Calculated properties

Y₃AlO (#221)
functional: SCAN
density of states N(E) averaged over approximately EF ± 0.4 eV: 0.579 states/eV per atom

Ti₂SiN (#166)
functional: HSE06 hybrid DFT
V/N: 12 Å3/atom

beta′-Mg₉Si₅, Au incorporated on the Si sublattice (site 3 of 3), 1 in every 10 substituted
functional: HISS
density of states N(E) averaged over approximately EF ± 0.4 eV: 0.178 states/eV per atom

Y₄SbBi₃ (#13), Te incorporated on the Bi sublattice (site 3 of 3), 16.7% Te doping
functional: HSE12s
density of states N(E) averaged over approximately EF ± 0.4 eV: 0.175 states/eV per atom